Computed values

orthorhombic Nb3NiSi2 (Pmc21)
functional: DFT (r2SCAN)
average volume per atom: 15 Å^3/atom

orthorhombic LuGa3O6 (Pna21)
functional: r2SCAN+rVV10
average volume per atom: 11 Å^3/atom

monoclinic Sr2AlS3 (P2/c)
functional: DFT (r2SCAN)
average volume per atom: 26 Å^3/atom

tetragonal Li5Cd4In2VS12 (P-4)
functional: DFT (r2SCAN)
average volume per atom: 23 Å^3/atom

Y2Mg2O5 (P21/m), no spin
functional: r2SCAN+U
average volume per atom: 13 Å^3/atom

trigonal In2Ge (P3m1)
functional: DFT (r2SCAN)
average volume per atom: 26 Å^3/atom

CuCoCr2Te6 (Imma)
functional: r2SCAN+rVV10
average volume per atom: 24 Å^3/atom

Ir2O3 (Pm)
functional: DFT (r2SCAN)
average volume per atom: 11 Å^3/atom